Relaxed structures from a DFT study of these cases:
- the reaction Sn* + F* + CF3COOH(g) → Sn(CF3COO)* + HF(g) at a top Sn atom (originally bonded to 5 O and 1 F) on fluorinated rutile SnO2(110), with 9.3 F per nm²
- the reaction Sn(CF3COO)* + 3 F* → Sn vacancy + SnF3(CF3COO)(g) at a top Sn atom (originally bonded to 5 O and 1 F) on fluorinated rutile SnO2(110), with 9.3 F per nm²
- the reaction Sn* + 4 F* → Sn vacancy + SnF4(g) at a top Sn atom (originally bonded to 5 O and 1 F) on fluorinated rutile SnO2(110), with 9.3 F per nm²
- the reaction Sn* + 4 F* + CF3COOH(g) → Sn vacancy + SnF3(CF3COO)(g) + HF(g) at a top Sn atom (originally bonded to 5 O and 1 F) on fluorinated rutile SnO2(110), with 9.3 F per nm²
- a top Sn atom (originally bonded to 5 O and 1 F) carrying 1 CF3COO (the surface has 1 F fewer) on fluorinated rutile SnO2(110), with 9.3 F per nm²

They can include metastable forms and reference structures, such as a clean host or a free molecule. Learned potentials proposed many of the starting structures, and made any amorphous part.

A slab (C2F26O86Sn48), relaxed in r2SCAN+rVV10 with the first 78 atoms held:
162
Lattice="11.7086 0 0 4.0184 10.9974 0 0 0 35" pbc="T T F"
F 2.622 1.834 6.001
F 5.241 3.667 6.001
F 7.865 5.499 6.001
F 10.487 7.33 6.001
F 13.108 9.16 6
F 4.019 10.996 6
F 7.162 0.92 6.77
F 9.783 2.751 6.77
F 12.404 4.586 6.769
F 3.317 6.419 6.77
F 5.939 8.251 6.77
F 8.559 10.085 6.769
Sn 11.705 0.003 7.896
Sn 2.618 1.837 7.897
Sn 5.239 3.67 7.898
Sn 7.86 5.502 7.898
Sn 10.481 7.336 7.897
Sn 13.102 9.168 7.897
O 9.626 0.187 8.003
O 4.697 1.655 8.011
O 12.247 2.02 8.004
O 7.318 3.487 8.01
O 3.159 3.853 8.006
O 9.939 5.321 8.011
O 5.781 5.686 8.006
O 12.56 7.154 8.012
O 8.402 7.519 8.005
O 3.473 8.987 8.01
O 11.023 9.352 8.005
O 6.094 10.82 8.011
Sn 5.851 0.004 8.1
Sn 8.472 1.837 8.101
Sn 11.093 3.67 8.098
Sn 13.714 5.503 8.1
Sn 4.627 7.336 8.1
Sn 7.248 9.169 8.099
O 7.161 0.921 9.353
O 9.782 2.755 9.352
O 12.402 4.587 9.352
O 3.316 6.42 9.352
O 5.937 8.254 9.352
O 8.558 10.087 9.352
O 11.704 0.006 9.982
O 2.617 1.838 9.983
O 5.239 3.671 9.983
O 7.86 5.503 9.983
O 10.481 7.336 9.983
O 13.102 9.17 9.983
Sn 1.308 0.92 11.277
Sn 3.929 2.753 11.277
Sn 6.55 4.586 11.278
Sn 9.171 6.419 11.278
Sn 11.792 8.252 11.277
Sn 14.413 10.085 11.277
O 9.217 0.772 11.363
Sn 7.162 0.921 11.416
O 5.106 1.071 11.364
O 11.839 2.604 11.364
Sn 9.783 2.753 11.415
O 7.727 2.903 11.363
O 2.751 4.437 11.364
Sn 12.404 4.586 11.414
O 10.348 4.736 11.364
O 5.373 6.27 11.362
Sn 3.317 6.42 11.415
O 12.969 6.569 11.362
O 7.994 8.103 11.363
Sn 5.938 8.252 11.415
O 3.882 8.402 11.363
O 10.614 9.936 11.362
Sn 8.559 10.085 11.415
O 6.503 10.235 11.362
O 11.706 0.004 12.594
O 2.618 1.837 12.595
O 5.239 3.671 12.595
O 7.86 5.504 12.595
O 10.482 7.336 12.595
O 13.102 9.169 12.594
O 7.16 0.926 13.454
O 9.78 2.758 13.455
O 12.402 4.589 13.454
O 3.315 6.422 13.454
O 5.933 8.254 13.452
O 8.557 10.09 13.451
Sn 11.703 0.007 14.629
Sn 2.616 1.839 14.631
Sn 5.238 3.673 14.632
Sn 7.86 5.506 14.633
Sn 10.482 7.339 14.638
Sn 13.099 9.17 14.634
O 9.648 0.155 14.68
O 4.673 1.689 14.689
O 12.269 1.988 14.678
O 7.295 3.523 14.69
O 3.182 3.82 14.681
O 9.916 5.355 14.695
O 5.804 5.655 14.681
O 12.537 7.187 14.686
O 8.427 7.487 14.682
O 3.448 9.022 14.695
O 11.044 9.321 14.676
O 6.069 10.853 14.688
Sn 5.851 0.007 14.77
Sn 8.472 1.839 14.77
Sn 11.093 3.671 14.772
Sn 13.713 5.503 14.771
Sn 4.625 7.337 14.773
Sn 7.247 9.169 14.763
O 7.169 0.916 16.066
O 9.788 2.743 16.07
O 12.404 4.583 16.067
O 3.317 6.415 16.065
O 5.947 8.246 16.061
O 8.56 10.078 16.056
O 11.693 0.026 16.693
O 2.604 1.85 16.693
O 5.234 3.683 16.693
O 7.857 5.515 16.697
O 10.483 7.353 16.706
O 13.084 9.182 16.697
Sn 1.303 0.927 17.949
Sn 3.923 2.762 17.941
Sn 6.548 4.591 17.948
Sn 9.172 6.427 17.949
Sn 14.418 10.082 17.935
O 5.074 1.109 17.989
O 7.701 2.936 18.026
O 2.77 4.41 18.049
O 10.32 4.77 18.043
O 5.395 6.24 18.05
O 12.941 6.603 18.037
Sn 11.792 8.264 17.981
O 3.87 8.435 18.011
O 10.629 9.917 18.048
O 6.473 10.271 18.023
O 9.225 0.73 18.097
O 11.854 2.574 18.059
O 8.019 8.081 18.062
Sn 5.937 8.253 18.147
Sn 8.545 10.096 18.132
Sn 7.153 0.926 18.153
Sn 9.779 2.757 18.153
Sn 12.4 4.593 18.153
Sn 3.312 6.426 18.15
F -0.001 -0.001 19.273
F 2.623 1.834 19.275
F 5.237 3.67 19.272
F 7.862 5.503 19.277
F 10.475 7.337 19.288
F 13.186 9.106 19.261
F 3.317 6.438 20.046
F 5.936 8.283 20.045
F 8.544 10.195 20.034
O 6.924 1.217 20.127
F 9.735 2.741 20.053
F 12.388 4.589 20.051
O 11.377 10.129 20.89
C 6.961 0.257 21.024
F 5.187 1.306 22.199
C 6.408 0.787 22.375
F 7.212 1.749 22.844
F 10.355 10.811 23.269

A slab (C2F26O86Sn48), relaxed in r2SCAN+rVV10 with the first 78 atoms held:
162
Lattice="11.7086 0 0 4.0184 10.9974 0 0 0 35" pbc="T T F"
F 2.622 1.834 6.001
F 5.241 3.667 6.001
F 7.865 5.499 6.001
F 10.487 7.33 6.001
F 13.108 9.16 6
F 4.019 10.996 6
F 7.162 0.92 6.77
F 9.783 2.751 6.77
F 12.404 4.586 6.769
F 3.317 6.419 6.77
F 5.939 8.251 6.77
F 8.559 10.085 6.769
Sn 11.705 0.003 7.896
Sn 2.618 1.837 7.897
Sn 5.239 3.67 7.898
Sn 7.86 5.502 7.898
Sn 10.481 7.336 7.897
Sn 13.102 9.168 7.897
O 9.626 0.187 8.003
O 4.697 1.655 8.011
O 12.247 2.02 8.004
O 7.318 3.487 8.01
O 3.159 3.853 8.006
O 9.939 5.321 8.011
O 5.781 5.686 8.006
O 12.56 7.154 8.012
O 8.402 7.519 8.005
O 3.473 8.987 8.01
O 11.023 9.352 8.005
O 6.094 10.82 8.011
Sn 5.851 0.004 8.1
Sn 8.472 1.837 8.101
Sn 11.093 3.67 8.098
Sn 13.714 5.503 8.1
Sn 4.627 7.336 8.1
Sn 7.248 9.169 8.099
O 7.161 0.921 9.353
O 9.782 2.755 9.352
O 12.402 4.587 9.352
O 3.316 6.42 9.352
O 5.937 8.254 9.352
O 8.558 10.087 9.352
O 11.704 0.006 9.982
O 2.617 1.838 9.983
O 5.239 3.671 9.983
O 7.86 5.503 9.983
O 10.481 7.336 9.983
O 13.102 9.17 9.983
Sn 1.308 0.92 11.277
Sn 3.929 2.753 11.277
Sn 6.55 4.586 11.278
Sn 9.171 6.419 11.278
Sn 11.792 8.252 11.277
Sn 14.413 10.085 11.277
O 9.217 0.772 11.363
Sn 7.162 0.921 11.416
O 5.106 1.071 11.364
O 11.839 2.604 11.364
Sn 9.783 2.753 11.415
O 7.727 2.903 11.363
O 2.751 4.437 11.364
Sn 12.404 4.586 11.414
O 10.348 4.736 11.364
O 5.373 6.27 11.362
Sn 3.317 6.42 11.415
O 12.969 6.569 11.362
O 7.994 8.103 11.363
Sn 5.938 8.252 11.415
O 3.882 8.402 11.363
O 10.614 9.936 11.362
Sn 8.559 10.085 11.415
O 6.503 10.235 11.362
O 11.706 0.004 12.594
O 2.618 1.837 12.595
O 5.239 3.671 12.595
O 7.86 5.504 12.595
O 10.482 7.336 12.595
O 13.102 9.169 12.594
O 7.165 0.918 13.454
O 9.786 2.751 13.455
O 12.405 4.584 13.454
O 3.318 6.418 13.454
O 5.937 8.248 13.452
O 8.562 10.082 13.451
Sn 11.708 0.003 14.632
Sn 2.621 1.837 14.638
Sn 5.239 3.666 14.635
Sn 7.862 5.5 14.63
Sn 10.482 7.334 14.632
Sn 13.105 9.168 14.631
O 9.652 0.153 14.689
O 4.675 1.684 14.676
O 12.272 1.986 14.695
O 7.296 3.519 14.682
O 3.184 3.819 14.685
O 9.917 5.352 14.679
O 5.806 5.65 14.696
O 12.538 7.186 14.682
O 8.426 7.483 14.687
O 3.452 9.019 14.681
O 11.048 9.317 14.688
O 6.073 10.853 14.683
Sn 5.853 0.004 14.77
Sn 8.474 1.836 14.77
Sn 11.094 3.669 14.773
Sn 13.714 5.501 14.771
Sn 4.627 7.334 14.773
Sn 7.248 9.167 14.762
O 7.161 0.929 16.066
O 9.775 2.76 16.07
O 12.401 4.587 16.067
O 3.312 6.421 16.065
O 5.934 8.265 16.061
O 8.554 10.086 16.056
O 0.004 0 16.697
O 2.634 1.836 16.707
O 5.244 3.648 16.698
O 7.877 5.486 16.692
O 10.488 7.321 16.694
O 13.112 9.162 16.693
Sn 1.314 0.921 17.948
Sn 6.548 4.594 17.932
Sn 11.798 8.245 17.941
Sn 14.416 10.083 17.948
O 9.237 0.736 18.036
O 5.09 1.088 18.04
O 11.86 2.567 18.045
Sn 3.939 2.749 17.986
O 2.774 4.398 18.04
O 5.399 6.249 18.01
Sn 9.176 6.415 17.951
O 12.95 6.596 18.047
O 8.016 8.062 18.022
O 3.86 8.434 18.048
O 10.642 9.895 17.996
O 7.691 2.926 18.093
O 10.326 4.762 18.057
Sn 3.321 6.414 18.15
Sn 5.936 8.253 18.147
Sn 8.564 10.068 18.132
O 6.491 10.267 18.06
Sn 7.161 0.913 18.152
Sn 9.784 2.751 18.154
Sn 12.408 4.581 18.153
F 11.707 0.006 19.276
F 2.614 1.829 19.289
F 5.212 3.774 19.262
F 7.856 5.507 19.272
F 10.481 7.342 19.275
F 13.101 9.167 19.274
F 3.334 6.416 20.046
F 5.962 8.242 20.044
F 8.658 10.02 20.034
O 7.323 0.636 20.135
F 9.755 2.72 20.054
F 12.401 4.576 20.051
O 5.463 1.704 20.862
C 6.408 0.978 21.014
F 10.954 9.996 22.222
C 6.72 0.31 22.381
F 7.825 0.859 22.901
F 5.717 0.48 23.228

A slab (C2F26O86Sn48), relaxed in r2SCAN+rVV10 with the first 78 atoms held:
162
Lattice="11.7086 0 0 4.0184 10.9974 0 0 0 35" pbc="T T F"
F 2.622 1.834 6.001
F 5.241 3.667 6.001
F 7.865 5.499 6.001
F 10.487 7.33 6.001
F 13.108 9.16 6
F 4.019 10.996 6
F 7.162 0.92 6.77
F 9.783 2.751 6.77
F 12.404 4.586 6.769
F 3.317 6.419 6.77
F 5.939 8.251 6.77
F 8.559 10.085 6.769
Sn 11.705 0.003 7.896
Sn 2.618 1.837 7.897
Sn 5.239 3.67 7.898
Sn 7.86 5.502 7.898
Sn 10.481 7.336 7.897
Sn 13.102 9.168 7.897
O 9.626 0.187 8.003
O 4.697 1.655 8.011
O 12.247 2.02 8.004
O 7.318 3.487 8.01
O 3.159 3.853 8.006
O 9.939 5.321 8.011
O 5.781 5.686 8.006
O 12.56 7.154 8.012
O 8.402 7.519 8.005
O 3.473 8.987 8.01
O 11.023 9.352 8.005
O 6.094 10.82 8.011
Sn 5.851 0.004 8.1
Sn 8.472 1.837 8.101
Sn 11.093 3.67 8.098
Sn 13.714 5.503 8.1
Sn 4.627 7.336 8.1
Sn 7.248 9.169 8.099
O 7.161 0.921 9.353
O 9.782 2.755 9.352
O 12.402 4.587 9.352
O 3.316 6.42 9.352
O 5.937 8.254 9.352
O 8.558 10.087 9.352
O 11.704 0.006 9.982
O 2.617 1.838 9.983
O 5.239 3.671 9.983
O 7.86 5.503 9.983
O 10.481 7.336 9.983
O 13.102 9.17 9.983
Sn 1.308 0.92 11.277
Sn 3.929 2.753 11.277
Sn 6.55 4.586 11.278
Sn 9.171 6.419 11.278
Sn 11.792 8.252 11.277
Sn 14.413 10.085 11.277
O 9.217 0.772 11.363
Sn 7.162 0.921 11.416
O 5.106 1.071 11.364
O 11.839 2.604 11.364
Sn 9.783 2.753 11.415
O 7.727 2.903 11.363
O 2.751 4.437 11.364
Sn 12.404 4.586 11.414
O 10.348 4.736 11.364
O 5.373 6.27 11.362
Sn 3.317 6.42 11.415
O 12.969 6.569 11.362
O 7.994 8.103 11.363
Sn 5.938 8.252 11.415
O 3.882 8.402 11.363
O 10.614 9.936 11.362
Sn 8.559 10.085 11.415
O 6.503 10.235 11.362
O 11.706 0.004 12.594
O 2.618 1.837 12.595
O 5.239 3.671 12.595
O 7.86 5.504 12.595
O 10.482 7.336 12.595
O 13.102 9.169 12.594
O 12.405 4.588 13.45
O 7.162 0.921 13.462
O 9.772 2.747 13.456
O 3.317 6.42 13.454
O 5.936 8.252 13.45
O 8.569 10.093 13.456
Sn 11.705 0.006 14.63
Sn 2.618 1.836 14.63
Sn 5.24 3.669 14.63
Sn 7.861 5.503 14.631
Sn 10.481 7.337 14.631
Sn 13.102 9.17 14.629
O 9.652 0.153 14.689
O 4.671 1.689 14.69
O 12.271 1.986 14.681
O 7.295 3.523 14.69
O 3.181 3.819 14.686
O 9.916 5.354 14.682
O 5.805 5.654 14.686
O 12.536 7.185 14.686
O 8.426 7.485 14.682
O 3.452 9.02 14.686
O 11.047 9.316 14.69
O 6.07 10.853 14.682
Sn 5.862 0.012 14.798
Sn 8.461 1.83 14.798
Sn 11.09 3.668 14.754
Sn 13.713 5.502 14.771
Sn 4.629 7.337 14.772
Sn 7.251 9.171 14.754
O 7.161 0.921 16.106
O 9.793 2.76 16.06
O 12.395 4.58 16.06
O 3.317 6.419 16.062
O 5.947 8.258 16.061
O 8.55 10.078 16.06
O 0.003 0.008 16.696
O 2.611 1.835 16.696
O 5.236 3.674 16.687
O 7.865 5.509 16.697
O 10.476 7.331 16.697
O 13.105 9.166 16.687
Sn 3.929 2.755 17.936
Sn 6.548 4.587 17.937
Sn 11.794 8.252 17.936
Sn 14.413 10.083 17.936
O 9.239 0.744 18.015
Sn 1.307 0.921 17.954
O 5.083 1.097 18.011
O 7.709 2.934 18.012
O 2.766 4.403 18.028
O 5.399 6.245 18.028
Sn 9.171 6.42 17.954
O 12.943 6.594 18.026
O 3.868 8.435 18.026
O 10.634 9.906 18.014
O 11.857 2.569 18.067
Sn 9.784 2.755 18.131
Sn 12.405 4.588 18.145
O 10.321 4.765 18.066
Sn 3.316 6.42 18.143
O 8.02 8.074 18.066
Sn 5.936 8.251 18.145
Sn 8.557 10.084 18.131
O 6.485 10.27 18.066
Sn 7.161 0.921 18.282
F 13.168 9.076 19.249
F 11.698 0.002 19.278
F 2.624 1.839 19.278
F 5.178 3.757 19.25
F 7.856 5.499 19.278
F 10.486 7.342 19.278
F 9.657 2.665 20.036
F 12.393 4.581 20.045
F 3.316 6.42 20.04
F 5.947 8.261 20.045
F 8.686 10.17 20.036
O 6.544 1.802 20.243
O 7.789 0.019 20.252
C 7.164 0.909 20.87
C 7.146 0.936 22.41
F 5.884 0.913 22.837
F 7.727 2.059 22.832
F 11.813 10.892 22.913
